DFT results

1. orthorhombic CsHO (Cmc2_1), on the lattice of RbHO: SOGGA11-X computed VBM–CBM gap 7.2 eV
2. cubic CoPtGe (F-43m), on the lattice of RhPtGe: r²SCAN N(E) within ~0.2 eV of E_F 0.789 states/eV per atom, mean magnitude of the group velocity on the Fermi surface 4.642 10⁵ m/s, DOS spin polarization near E_F -42.35 %, maximum atom-resolved spin moment 1.342 μ_B